First-principles data

When YBO3 [R-3c] is calculated with TASK, the effective mass of electrons is 1.19 m_e.
We ran rVV10 on borazine (BNH2) (under 1.5 GPa pressure) and found that its effective mass of electrons is 1.37 m_e.
We ran DFT (PBEsol) on MgIn2HfO6 [R-3] and found that its effective mass of electrons is 0.32 m_e.
When C16H22Se8 [P-1] is calculated with r²SCAN+D3(BJ), the effective mass of electrons is 1.17 m_e.
When Ca2B2SiO7 [P-421m] (+2% uniaxial strain along [100], other dimensions held) is calculated with DFT (PBEsol), the effective mass of electrons is 0.55 m_e.
When InGa3Al4As8 [C2] is calculated with DFT (PBEsol), the effective mass of electrons is 0.07 m_e.
When rhombohedral BiAlO3 (+2.4% axial strain in the [11-20] direction) is calculated with MS2, the effective mass of electrons is 0.35 m_e.
We ran GLLB-SC on cubic BaZrO3 and found that its effective mass of electrons is 0.58 m_e.